Computed values

When Be15Si2P10 [Imm2] is calculated with DFT (r2SCAN), the density is 2.26 g/cm³, the cohesive energy is 3.97 eV/atom and the states at Fermi level is 0.054 per eV per atom.

We ran DFT (r2SCAN) on GeTcO4 [I4_1md] and found that its density is 6.34 g/cm³, its energy above competing phases is 29 meV/atom and its cohesive energy is 5.30 eV/atom.

We ran DFT (r2SCAN) on the manganese cobalt germanide Mn3Co4Ge [P4/mmm] and found that its density is 8.55 g/cm³, its energy above competing phases is 36 meV/atom, its cohesive energy is 4.25 eV/atom and its states at Fermi level is 0.51 per eV per atom.

We ran DFT (r2SCAN) on the tantalum manganese aluminum carbide Ta2Mn4Al3C3 [Cmcm] and found that its density is 8.12 g/cm³, its energy above competing phases is 84 meV/atom, its cohesive energy is 5.52 eV/atom and its states at Fermi level is 0.42 per eV per atom.

We ran r2SCAN+U on the manganese vanadium fluoride Mn2VF6 [P4_2/mnm] and found that its density is 3.91 g/cm³ and its energy above competing phases is 2 meV/atom.

We ran DFT (r2SCAN) on Sr3GeO4 [P2_1/m] and found that its density is 4.95 g/cm³ and its cohesive energy is 5.20 eV/atom.

When the calcium copper selenide Ca2CuSe3 [P4/nmm] is calculated with DFT (r2SCAN), the density is 4.22 g/cm³, the energy above competing phases is 89 meV/atom, the cohesive energy is 4.14 eV/atom and the states at Fermi level is 0.44 per eV per atom.

We ran r2SCAN+rVV10 on the magnesium zirconium tin oxide MgZr2SnO6 [P2_1/c] and found that its density is 5.35 g/cm³, its energy above competing phases is 70 meV/atom and its cohesive energy is 6.54 eV/atom.

We ran DFT (r2SCAN) on the manganese cobalt carbide Mn2Co2C [P4/mmm] and found that its density is 6.98 g/cm³, its energy above competing phases is 212 meV/atom, its cohesive energy is 4.64 eV/atom and its states at Fermi level is 0.64 per eV per atom.

We ran r2SCAN+U on the actinium nickel manganese oxide Ac4NiMn3O12 [C2/m] and found that its density is 8.88 g/cm³ and its energy above competing phases is 0 meV/atom.

When Ag2IrGa intermetallic [P2_1/m] (without spin polarization) is calculated with DFT (r2SCAN), the density is 12.50 g/cm³, the cohesive energy is 4.13 eV/atom and the states at Fermi level is 0.222 per eV per atom.

When TiGeMoS4 [P1] is calculated with r2SCAN+rVV10, the density is 4.29 g/cm³, the energy above competing phases is 73 meV/atom and the states at Fermi level is 0.17 per eV per atom.

We ran DFT (r2SCAN) on BaTi3Ga5 intermetallic [C2/m] and found that its density is 5.81 g/cm³, its energy above competing phases is 53 meV/atom, its cohesive energy is 3.86 eV/atom and its states at Fermi level is 0.52 per eV per atom.

We ran r2SCAN+rVV10 on Cu2PF [P6/mmm] and found that its density is 4.39 g/cm³, its energy above competing phases is 274 meV/atom, its cohesive energy is 3.82 eV/atom and its states at Fermi level is 0.17 per eV per atom.

We ran r2SCAN+U on the lanthanum cobalt aluminum oxide LaCo2AlO5 [P3c1] and found that its density is 5.86 g/cm³.

When the gold molybdenum nitride AuMoN [P3m1] is calculated with DFT (r2SCAN), the density is 13.57 g/cm³, the energy above competing phases is 44 meV/atom, the cohesive energy is 4.93 eV/atom and the states at Fermi level is 0.33 per eV per atom.

When CaLa2IrO6 [P21/m] is calculated with DFT (r2SCAN), the density is 6.87 g/cm³, the energy above competing phases is 40 meV/atom, the cohesive energy is 6.18 eV/atom and the states at Fermi level is 0.12 per eV per atom.

We ran r2SCAN+rVV10 on HgNiSe2 [C2/m] and found that its density is 8.21 g/cm³, its energy above competing phases is 45 meV/atom, its cohesive energy is 3.05 eV/atom and its states at Fermi level is 0.20 per eV per atom.

We ran r2SCAN+rVV10 on Mo5NiP2 [C2] and found that its density is 9.17 g/cm³, its energy above competing phases is 61 meV/atom, its cohesive energy is 5.60 eV/atom and its states at Fermi level is 0.63 per eV per atom.

We ran DFT (r2SCAN) on the strontium indium nitride Sr2In3N2 [P2_1/m] and found that its density is 5.80 g/cm³, its energy above competing phases is 122 meV/atom, its cohesive energy is 3.36 eV/atom and its states at Fermi level is 0.31 per eV per atom.

When Ru2OBr2Cl4 [C2/m] is calculated with r2SCAN+rVV10, the density is 4.36 g/cm³, the energy above competing phases is 24 meV/atom and the cohesive energy is 3.44 eV/atom.

When AuZn2Bi intermetallic [P-3m1] is calculated with r2SCAN+rVV10, the density is 11.16 g/cm³, the energy above competing phases is 151 meV/atom, the cohesive energy is 2.43 eV/atom and the states at Fermi level is 0.29 per eV per atom.

We ran r2SCAN+rVV10 on the bismuth scandium selenide BiSc2Se5 [P-1] and found that its density is 5.54 g/cm³, its energy above competing phases is 46 meV/atom and its cohesive energy is 4.39 eV/atom.

When Zn2InSbN4 [I-4] is calculated with DFT (r2SCAN), the density is 6.51 g/cm³, the energy above competing phases is 64 meV/atom and the cohesive energy is 3.40 eV/atom.